- Pd1 Si3 Sr1 (I4mm), neutral silicon monovacancy, site 4b at 0 0.5 0.24, Si-rich: DFT (r2SCAN) formation energy 0.92 eV
- Mg5 S1 Se4 (Immm), magnesium monovacancy, site 2a at 0 0 0: r2SCAN with HSE06 band edges (remark: further charges may be stable) zero-phonon line energy E_ZPL for capture of an electron by the defect with charge -1 2.17 eV, relaxation energy for electron capture in charge state -1 0.53 eV, average phonon energy ⟨ħω⟩ for electron trapping at a defect of charge -1 29 meV, lower-bound estimate of the Huang–Rhys parameter S for electron trapping in charge state -1 18.0, classical barrier for nonradiative electron capture in the -1 charge state 1.27 eV, PL peak position for radiative electron capture by the -1 charge state 1.64 eV